When tetragonal Ti₃Mo₂ in I4/mmm, tetragonal is calculated with DFT-r2SCAN, the computed E_g is 0.00 eV.

We ran DFT-HSE06 on Nd2Ti3O9 in C2/m (remark: 4f levels left out) and found that its computed E_g is 3.92 eV.

We ran DD-r2SCANH with spin-orbit coupling on trigonal MgGa₂Ge₂O₈ in P3̄, trigonal and found that its computed E_g is 6.33 eV.

We ran DFT-HSE06 on tetragonal strontium cyanamide in I4/mcm, tetragonal and found that its computed E_g is 4.26 eV.